First-principles data

| Formula | Space group | Method | Formation energy correction (RPA) [eV per atom] |
|---|---|---|---|
| Be5 Ti1 | P6/mmm, hexagonal | derived from ABINIT (r²SCAN) and from the RPA on formation and cohesion (on PBE's orbitals) | 0.01 |
| L12 NbIr3 | - | derived from our DFT code (r²SCAN) and from the RPA on formation and cohesion (on PBE's orbitals) | 0.02 |
| Zr2NH | P3m1 | derived from our DFT code (r²SCAN) and from the RPA on formation and cohesion (on PBE's orbitals) | 0.08 |
| β-palladium hydride | - | derived from ABINIT (r²SCAN) and from the RPA on formation and cohesion (on PBE's orbitals) | 0.04 |
| body-centered orthorhombic beryllium hydride | - | derived from our DFT code (r²SCAN) and from the RPA on formation and cohesion (on PBE's orbitals) | -0.02 |
| Mg1 Mo1 N2 | R3m, rhombohedral | derived from our DFT code (r²SCAN) and from the RPA on formation and cohesion (on PBE's orbitals) | 0.13 |
| H3 N1 Sc2 | P-3m1, trigonal | derived from our DFT code (r²SCAN) and from the RPA on formation and cohesion (on PBE's orbitals) | 0.09 |
| fluorite-type nickel disilicide | - | derived from our DFT code (r²SCAN) and from the RPA on formation and cohesion (on PBE's orbitals) | 0.11 |
| Cs1 H4 Li1 N2 | P6222, hexagonal | derived from our DFT code (r²SCAN) and from the RPA on formation and cohesion (on PBE's orbitals) | 0.06 |
| Cs1 N2 Nb1 | I-42d, tetragonal | derived from our DFT code (r²SCAN) and from the RPA on formation and cohesion (on PBE's orbitals) | 0.22 |
| Zn1 Zr2 | I4/mmm, tetragonal | derived from our DFT code (r²SCAN) and from the RPA on formation and cohesion (on PBE's orbitals) | 0.01 |
| half-Heusler VCoSn | - | derived from our DFT code (r²SCAN) and from the RPA on formation and cohesion (on PBE's orbitals) | -0.13 |
| C2HN3 | Cmc21, orthorhombic | derived from our DFT code (r²SCAN) and from the RPA on formation and cohesion (on PBE's orbitals) | 0.08 |
| osbornite (titanium mononitride) | - | derived from ABINIT (r²SCAN) and from the RPA on formation and cohesion (on PBE's orbitals) | 0.18 |
| rock-salt scandium arsenide | - | derived from our DFT code (r²SCAN) and from the RPA on formation and cohesion (on PBE's orbitals) | 0.12 |
| tetragonal titanium dihydride | - | derived from our DFT code (r²SCAN) and from the RPA on formation and cohesion (on PBE's orbitals) | 0.09 |
| delta2-molybdenum mononitride | - | derived from our DFT code (LDA) and from the RPA on formation and cohesion (on PBE's orbitals) | 0.43 |
| rock-salt zirconium mononitride | - | derived from our DFT code (r²SCAN) and from the RPA on formation and cohesion (on PBE's orbitals) | 0.10 |
| N2 Na1 Nb1 | R-3m, rhombohedral | derived from our DFT code (r²SCAN) and from the RPA on formation and cohesion (on PBE's orbitals) | 0.16 |
| CsCl-type TiRu | - | derived from ABINIT (r²SCAN) and from the RPA on formation and cohesion (on PBE's orbitals) | 0.05 |
| Co1 Ga1 Ru1 Ti1 | F-43m, cubic | derived from our DFT code (r²SCAN) and from the RPA on formation and cohesion (on PBE's orbitals) | -0.02 |
| wurtzite copper(I) hydride | - | derived from ABINIT (r²SCAN) and from the RPA on formation and cohesion (on PBE's orbitals) | 0.02 |